{"formula": "SnSb₂Te₄", "sg": "R-3m", "case": "P_Sb center, 1/8 substitution", "xc": "DFT-HSE06", "remark": "doubtful: it includes the strain energy of another functional's geometry", "substitutional energy [eV]": 1.03}
{"formula": "LiNbO3-type TiZnO₃", "sg": "R3c", "case": "Na_Zn center, 1/8 substitution", "xc": "vdW-DF2", "remark": "doubtful: it includes the strain energy of another functional's geometry", "substitutional energy [eV]": 0.53}
{"formula": "Ba₂CdAsBi", "sg": "Cmc2₁", "case": "C_As center, 1/6 substitution", "xc": "DFT-r2SCAN", "substitutional energy [eV]": 5.03}
{"formula": "HfSe3", "sg": "P21/m", "case": "W substituting for Se (site 1 of 3), 1 in 24", "xc": "r2SCAN+D3(BJ)", "remark": "doubtful", "substitutional energy [eV]": 1.98}
{"formula": "2H-TaS2", "sg": "P63/mmc", "case": "Rh substituting for Ta, 1 in 8", "xc": "vdW-DF3-opt1", "remark": "doubtful: it includes the strain energy of another functional's geometry", "substitutional energy [eV]": 1.62}
{"formula": "ScNaRb₂Br₆", "sg": "I4/m", "case": "Te_Br center (2-fold site), 1/30 substitution", "xc": "PET-OMat-S (machine-learned potential)", "substitutional energy [eV]": 2.78}
{"formula": "ZnBa₂O₃", "sg": "C2/c", "case": "Na_Ba center (site 2 of 2), 1/8 substitution", "xc": "r2SCAN+rVV10", "substitutional energy [eV]": 4.27}
{"formula": "InN", "sg": "F-43m", "case": "Au_In center, 1/27 substitution", "xc": "AM05", "remark": "doubtful: it includes the strain energy of another functional's geometry", "substitutional energy [eV]": 4.20}